Simulation summary

At the rev-vdW-DF2 level, Hf(HN(CH3)2)(N(CH3)2)2N adsorbed on Hf/N-terminated HfN(100) shows a shortest Hf–N bond length between adsorbate and surface of 2.19 Å, a d_min(Hf_ads-Hf_surf) of 3.02 Å, a shortest N–Hf bond length between adsorbate and surface of 2.01 Å, a longest intra-adsorbate Hf-N bond length of 2.41 Å and a longest intra-adsorbate C-N bond length of 1.48 Å.